Ba3Zr2O7 (I4/mmm), temperature: 300
functional: hybrid DFT (HSE06)
largest eigenvalue of the κl tensor at 300 K (HSE06 + BTE): 3.53 W/m-K
isotropic average of κl at 300 K in the absence of isotopic disorder (HSE06 Boltzmann transport calculation): 2.98 W/m-K
four-phonon scattering fraction for heat-carrying phonons at 300 K (BTE, HSE06): 21.4 %
HSE06 BTE mean free path Λ50 at 50% thermal conductivity accumulation at 300 K: 3.3 nm
κL along a at 300 K (HSE06, BTE): 3.53 W/m-K
phononic thermal conductivity κph parallel to the crystallographic b axis at 300 K from the BTE at the HSE06 level: 3.53 W/m-K

ferroelectric lithium niobate (R3c), temperature: 300
functional: hybrid DFT (HSE06)
largest eigenvalue of the κl tensor at 300 K (HSE06 + BTE): 4.93 W/m-K
isotropic average of κl at 300 K in the absence of isotopic disorder (HSE06 Boltzmann transport calculation): 4.02 W/m-K
four-phonon scattering fraction for heat-carrying phonons at 300 K (BTE, HSE06): 8.5 %
HSE06 BTE mean free path Λ50 at 50% thermal conductivity accumulation at 300 K: 10.5 nm
κL along a at 300 K (HSE06, BTE): 3.55 W/m-K
phononic thermal conductivity κph parallel to the crystallographic b axis at 300 K from the BTE at the HSE06 level: 3.55 W/m-K
observed: thermal conductivity 4.5 W/(m K) (single crystal, in the basal plane, 300 K)

CuGeAsSe (Pmn21), temperature: 300
functional: hybrid DFT (HSE06)
remark: k-mesh untested
largest eigenvalue of the κl tensor at 300 K (HSE06 + BTE): 9.09 W/m-K
isotropic average of κl at 300 K in the absence of isotopic disorder (HSE06 Boltzmann transport calculation): 7.62 W/m-K
κL along a at 300 K (HSE06, BTE): 9.09 W/m-K
phononic thermal conductivity κph parallel to the crystallographic b axis at 300 K from the BTE at the HSE06 level: 6.34 W/m-K
lattice thermal conductivity along the c axis at 300 K (BTE, HSE06): 7.14 W/m-K

Ba2CaUO6 (P21/c), temperature: 300
functional: hybrid DFT (HSE06)
largest eigenvalue of the κl tensor at 300 K (HSE06 + BTE): 1.88 W/m-K
isotropic average of κl at 300 K in the absence of isotopic disorder (HSE06 Boltzmann transport calculation): 1.77 W/m-K
four-phonon scattering fraction for heat-carrying phonons at 300 K (BTE, HSE06): 17.1 %
HSE06 BTE mean free path Λ50 at 50% thermal conductivity accumulation at 300 K: 15.4 nm
κL along a at 300 K (HSE06, BTE): 1.85 W/m-K
phononic thermal conductivity κph parallel to the crystallographic b axis at 300 K from the BTE at the HSE06 level: 1.80 W/m-K

Ca2Zr7O16 (R-3)
functional: hybrid DFT (HSE06)
largest eigenvalue of the κl tensor at 300 K (HSE06 + BTE): 4.68 W/m-K

Cu2Ga2SeS3 (C2), temperature: 300
functional: hybrid DFT (HSE06)
largest eigenvalue of the κl tensor at 300 K (HSE06 + BTE): 8.59 W/m-K
isotropic average of κl at 300 K in the absence of isotopic disorder (HSE06 Boltzmann transport calculation): 8.11 W/m-K
four-phonon scattering fraction for heat-carrying phonons at 300 K (BTE, HSE06): 13.0 %
HSE06 BTE mean free path Λ50 at 50% thermal conductivity accumulation at 300 K: 173.1 nm
κL along a at 300 K (HSE06, BTE): 8.41 W/m-K
phononic thermal conductivity κph parallel to the crystallographic b axis at 300 K from the BTE at the HSE06 level: 7.30 W/m-K

pyrochlore calcium pyrotantalate
functional: hybrid DFT (HSE06)
largest eigenvalue of the κl tensor at 300 K (HSE06 + BTE): 3.20 W/m-K

AgZn3InS5 (P1), temperature: 300
functional: hybrid DFT (HSE06)
largest eigenvalue of the κl tensor at 300 K (HSE06 + BTE): 5.23 W/m-K
isotropic average of κl at 300 K in the absence of isotopic disorder (HSE06 Boltzmann transport calculation): 4.69 W/m-K
four-phonon scattering fraction for heat-carrying phonons at 300 K (BTE, HSE06): 20.6 %
HSE06 BTE mean free path Λ50 at 50% thermal conductivity accumulation at 300 K: 202.4 nm
κL along a at 300 K (HSE06, BTE): 5.21 W/m-K
phononic thermal conductivity κph parallel to the crystallographic b axis at 300 K from the BTE at the HSE06 level: 4.31 W/m-K

Bi2Mg4O9 (P-3c1)
functional: hybrid DFT (HSE06)
largest eigenvalue of the κl tensor at 300 K (HSE06 + BTE): 8.28 W/m-K

chalcopyrite silver aluminium selenide, temperature: 300
functional: hybrid DFT (HSE06)
largest eigenvalue of the κl tensor at 300 K (HSE06 + BTE): 1.23 W/m-K
isotropic average of κl at 300 K in the absence of isotopic disorder (HSE06 Boltzmann transport calculation): 1.17 W/m-K
four-phonon scattering fraction for heat-carrying phonons at 300 K (BTE, HSE06): 26.6 %
HSE06 BTE mean free path Λ50 at 50% thermal conductivity accumulation at 300 K: 33.3 nm
κL along a at 300 K (HSE06, BTE): 1.23 W/m-K
phononic thermal conductivity κph parallel to the crystallographic b axis at 300 K from the BTE at the HSE06 level: 1.23 W/m-K

ordered Ga0.2Al0.8Sb (Imm2), temperature: 300
functional: hybrid DFT (HSE06)
largest eigenvalue of the κl tensor at 300 K (HSE06 + BTE): 44.26 W/m-K
isotropic average of κl at 300 K in the absence of isotopic disorder (HSE06 Boltzmann transport calculation): 39.55 W/m-K
four-phonon scattering fraction for heat-carrying phonons at 300 K (BTE, HSE06): 16.1 %
HSE06 BTE mean free path Λ50 at 50% thermal conductivity accumulation at 300 K: 785.3 nm
κL along a at 300 K (HSE06, BTE): 44.26 W/m-K
phononic thermal conductivity κph parallel to the crystallographic b axis at 300 K from the BTE at the HSE06 level: 33.51 W/m-K

YGaN2 (Pmc21)
functional: hybrid DFT (HSE06)
largest eigenvalue of the κl tensor at 300 K (HSE06 + BTE): 20.74 W/m-K

stannite CuZn2GaSe4 (I-42m), temperature: 300
functional: hybrid DFT (HSE06)
largest eigenvalue of the κl tensor at 300 K (HSE06 + BTE): 9.21 W/m-K
isotropic average of κl at 300 K in the absence of isotopic disorder (HSE06 Boltzmann transport calculation): 8.64 W/m-K
four-phonon scattering fraction for heat-carrying phonons at 300 K (BTE, HSE06): 13.0 %
HSE06 BTE mean free path Λ50 at 50% thermal conductivity accumulation at 300 K: 134.3 nm
κL along a at 300 K (HSE06, BTE): 8.16 W/m-K
phononic thermal conductivity κph parallel to the crystallographic b axis at 300 K from the BTE at the HSE06 level: 8.16 W/m-K

SrCu2GeS4 (P3221)
functional: hybrid DFT (HSE06)
largest eigenvalue of the κl tensor at 300 K (HSE06 + BTE): 1.38 W/m-K

CuGa2AsTe2 (I-4m2)
functional: hybrid DFT (HSE06)
largest eigenvalue of the κl tensor at 300 K (HSE06 + BTE): 13.84 W/m-K

SnV3O9 (Cc), temperature: 300
functional: hybrid DFT (HSE06)
remark: without scattering by spins
largest eigenvalue of the κl tensor at 300 K (HSE06 + BTE): 5.37 W/m-K
isotropic average of κl at 300 K in the absence of isotopic disorder (HSE06 Boltzmann transport calculation): 4.60 W/m-K
κL along a at 300 K (HSE06, BTE): 5.37 W/m-K
phononic thermal conductivity κph parallel to the crystallographic b axis at 300 K from the BTE at the HSE06 level: 4.91 W/m-K
lattice thermal conductivity along the c axis at 300 K (BTE, HSE06): 3.49 W/m-K